Calculated properties

## fluorine-on-oxygen substitutional defect in In2O3 (amorphous), O site initially coordinated by four In (2.12, 2.15, 2.17, 2.47 Å), Fermi level at the CBM, chemical potentials from ½F2 and ½O2
DD-PBE0 results
remark: a learned potential made the glass; not checked against measurements; one site in one model
formation energy (charge +1): -1.33 eV

## loss of one O atom from adsorbed N2O to the Ru(0001) surface, leaving N2* and O*, at a CO precoverage of 7.9 per nm², 1.02 nm² of surface per periodic cell
optB88-vdW//rev-vdW-DF2 results
remark: the same calculation in rev-vdW-DF2 missed its lab check on clean surfaces' barriers
activation barrier from the adsorbed reactant: 0.30 eV
reverse activation barrier from the separately adsorbed products: 2.95 eV
energy of the transition state relative to the gas-phase reactant: -0.48 eV
energy of the transition state less that on the clean surface, both relative to the gas: 0.69 eV

## near-interfacial H_i defect in a heterostructure of HfO2/SiO2 on Si0.5Ge0.5(001) epitaxially strained to Si, 3.0 Å into the amorphous SiO2 from interface 2, the first interface of SiO2 with HfO2, bonded to 1 O at charge +1, bonded to 1 Si at charge -1
r2SCAN results
remark: one site in one model; shallow levels aren't counted
stable charge across the gap of Si0.5Ge0.5: -1 e

## gallium-doped Hf0.5Zr0.5O2, antipolar orthorhombic phase (Pbca), 6.25% of cation sites doped, 1.56% of oxygen sites vacant as compensation, in-plane lattice fixed to the polar phase's (111) plane at 0% biaxial strain, most stable orientation of this phase, one Hf15Zr15Ga2O63 special quasirandom structure
r2SCAN results
remark: not checked against measurements
shortest edge of the pseudocubic cell: 5.014 Å
middle edge of the pseudocubic cell: 5.081 Å
longest edge of the pseudocubic cell: 5.237 Å